Calculations on the reaction Si3H8* + F* → SiH3SiH2SiH2* + HF* on Si-terminated C54-TiSi2(111) precovered with 13.2 F per nm² (1.36 nm² cell) with harmonic transition-state theory on rev-vdW-DF2 (remark: this method missed its lab check on clean surfaces' barriers; the surface itself rearranges; the layer rearranges into a lower form than its reference; it may split as it lands; the layer has a lower arrangement that the search missed; the barrier may be too high, as the path starts above the reactants' lowest state; the search may have missed a lower arrangement of the layer; may include a further rebuilding of the surface; the layer is metastable; may be too fast, as any rise to the separated fragments isn't counted) yield a log10 of the forward rate constant in s⁻¹ at 200 °C, per site at unit coverages of -14.4, a log10 of the forward rate constant in s⁻¹ at 300 °C, per site at unit coverages of -9.8 and a log10 of the forward rate constant in s⁻¹ at 400 °C, per site at unit coverages of -6.6. With harmonic transition-state theory on optB88-vdW//rev-vdW-DF2, we obtain for the reaction CH3OH* → CH2OH* + H* on Mo(321) precovered with 2.4 (Cp) per nm² (1.67 nm² cell) (remark: the same calculation in rev-vdW-DF2 missed its lab check on clean surfaces' barriers; the layer has a lower arrangement that the search missed) a log10 kf(200 °C) in s⁻¹ of 4.3, a log10 kf(300 °C) in s⁻¹ of 5.7, a log10 kf(400 °C) in s⁻¹ of 6.6 and a log10(k_rev/s⁻¹) at 300 °C, per site at unit coverages of 3.2. Calculations on the reaction SiH2Cl2* → SiHCl2* + H* on Si-terminated NiSi2(111) precovered with 15.6 Ni per nm² (1.15 nm² cell) with harmonic transition-state theory on optB88-vdW//rev-vdW-DF2 (remark: the same calculation in rev-vdW-DF2 missed its lab check on clean surfaces' barriers; an adsorbed state may be short-lived; it may split as it lands) yield a log10 kf(200 °C) in s⁻¹ of 10.7, a log10 kf(300 °C) in s⁻¹ of 11.1 and a log10 kf(400 °C) in s⁻¹ of 11.5. With harmonic transition-state theory on optB88-vdW//rev-vdW-DF2, we obtain for the reaction NbCp2* → Nb(Cp)* + (Cp)* on Si-terminated NbSi2(10-12) (remark: the same calculation in rev-vdW-DF2 missed its lab check on barriers; an adsorbate's ring lies on the surface, and has nearly left its metal) a log10 kf(200 °C) in s⁻¹ of 11.5, a log10 kf(300 °C) in s⁻¹ of 11.9 and a log10 kf(400 °C) in s⁻¹ of 12.1.